Calculated properties

According to PET-MAD-S 1.6+D3(BJ) (machine-learned potential), a (101̄0) slab of Cs₃ClBr₂ in P3̄m1, trigonal (17.4-Å-thick slab) has a surface formation energy of 0.31 J/m^2. At the rVV10 level, As₂Sb₂Te₂Se in P2₁/m, monoclinic shows a ΔH_mix relative to As₂Sb₂Te₃ (R3̄m) and As₂Sb₂Se₃ (R3̄m) of 13.73 meV per atom. According to optB86b-vdW, a nanosheet of FeCuO in P4/nmm, tetragonal (number of layers: 1) (remark: not the ground state) has a work function Φ of 4.91 eV. According to DFT-LDA, FeRh₂Co in I4̄m2, tetragonal has a D(E) averaged from about 0.2 eV below to about 0.2 eV above E_F of 1.482 states/eV per atom, an average Fermi velocity of 2.633 10⁵ m/s, a spin polarisation in the vicinity of the Fermi level of 9.47 % and a largest atomic spin magnetic moment of 2.308 Bohr magnetons. According to r2SCAN+SOC, NbMo₂ in I4/mmm, tetragonal has a ΔH_f of -0.12 eV/atom. At the HISS level, the neutral V(Se) defect (site 3 of 3) in a sheet of HfSnSSe₃ (24-atom simulation cell) shows a calculated widest band gap in the vicinity of the Fermi level of 1.410 eV and a calculated E_LUMO − E_HOMO of 1.410 eV. According to r²SCAN, a (100) slab of ScRu₂Ga₂ in P4/mbm, tetragonal (10.6-Å-thick slab) has a surface formation energy of 2.21 J/m^2. According to r²SCAN, K₂MnReF₁₂ in R3̄m, rhombohedral has a ρ of 3.979 g/cm3, a nearest-neighbor distance averaged over all atoms of 1.947 Å, an a-axis lattice constant of 7.366 Å, a c lattice constant of 14.58 Å, an average distance between Re and its 6 nearest neighbours of 1.851 Å and an average distance between Mn and its 6 nearest neighbours of 1.818 Å. According to r²SCAN, Sr₅MgSn₂O in Cm, monoclinic has a maximum phonon frequency at Γ (simulation cell) of 416.7 cm^-1 and a ΔH_mix relative to Sr₆Sn₂O (P3̄m1) and Mg₆Sn₂O (P3̄m1) of -16.28 meV per atom. At the r2SCAN+rVV10 level, the (110) surface of Ga2V2O7 in C2/m (4.9 Å film) shows an electron affinity χ of 4.91 eV. According to GGA-PBEsol, Li₂Nb₂Se₃S in P3m1, trigonal has a calculated band gap of 0.57 eV. According to HSE, a neutral H interstitial in FrYPo2 in P63/mmc (32-atom cell) has a calculated widest band gap in the vicinity of the Fermi level of 1.018 eV and a calculated E_LUMO − E_HOMO of 0.000 eV.